Calculated properties

Te2SeSO8 (Cm), +3% biaxial strain in the (010) plane
functional: revTPSS
computed smallest direct gap: 3.376 eV

monoclinic InGaAs₂O₈ (C2)
functional: r2SCAN+D3(BJ)-ATM
highest zone-centre vibration of the computed cell: 936.7 cm⁻¹

HfNbCu2Si4 (P4mm), on the lattice of TiNbCu2Si4
functional: hybrid DFT (HSE06)
density of states within about 0.2 eV of the Fermi level: 0.136 states/eV per atom

tetragonal Mg₅STe₄ (I-4m2)
functional: DFT (PBEsol)
formation energy: -0.92 eV/atom

rhombohedral CdMg₃STe₃ (R3m)
functional: DFT (PBEsol)
computed smallest direct gap: 1.587 eV

cubic ZrRu₂Si (Fm-3m), keeping the TiRu₂Si lattice
functional: HSEsol
computed band gap: 0.88 eV

orthorhombic Mg₂Cd₃S₄Se (Imm2)
functional: DFT (PBEsol)
lowest optical phonon at the zone centre (negative if imaginary): 38.66 cm⁻¹
mean electronic relative permittivity: 5.483
long-wavelength refractive index (mean over directions): 2.341

rock-salt InN (Fm-3m), +6.75% shear strain between [110] and [001]
functional: hybrid DFT (HSE06)
lowest optical phonon at the zone centre (negative if imaginary): 275.9 cm⁻¹

VF2Cl2 (P2/c), at 1.5 GPa
functional: HSE06+D3(BJ)
largest spin moment on one atom: 0.985 μB

monoclinic Ba₄RhAsBrCl (P2/m), +2% axial strain along [010] at fixed cross-section
functional: hybrid DFT (HSE06)
computed band gap: 1.23 eV

trigonal Mg₂HgZn₅Se₈ (P3m1), -1.5% uniaxial deformation along [11-20]
functional: hybrid DFT (HSE06)
remark: without LO-TO splitting
highest zone-center phonon: 336 cm-1

monoclinic In₃GaTe₂SeS (Cm), strained +4.5% in shear between [001] and [010]
functional: r2SCAN+D3(BJ)
lowest optical phonon at the zone centre (negative if imaginary): 39.01 cm⁻¹

Pb4S3Te (C2/m)
functional: DFT (r2SCAN)
lattice constant a: 14.35 Å
lattice constant b: 4.323 Å
lattice constant c: 7.467 Å
density: 7.657 g/cm³
mean distance to the nearest neighbour: 3.021 Å
β of the conventional cell: 99.78 °

orthorhombic Ba₄BiAsO₈ (Cmmm)
functional: DFT (PBEsol)
hole mass (harmonic mean over directions): 1.160 m_e

trigonal W₂CrSe₄Te₂ (P3m1), -3.6% uniaxial deformation along [0001]
functional: r2SCAN+rVV10
remark: not the ground state; doubtful
energy relative to the unstrained cell: 4.721 meV/atom
uniaxial stress, positive in tension: -2.095 GPa

Ag2HgSe4 (I41/a)
functional: hybrid DFT (HSE06)
computed smallest direct gap: 0.964 eV
hole mass (harmonic mean over directions): 0.490 m_e